First-principles data

Compound	Space group	System	Method	Result
ScHfRe3Al	P63mc	-	r²SCAN	modulus of elasticity in shear 88 GPa; elastic modulus 232 GPa
Ru2GeSi	Fm-3m	-	r²SCAN	bulk modulus B0 256 GPa
ScZrC	#216	neutral C vacancy defect	r²SCAN	net magnetic moment of the vacancy supercell relative to the pristine supercell 0.00 Bohr magnetons
CrTa16Mo7O48	#2	-	r2SCAN+U	calculated energy gap 0.20 eV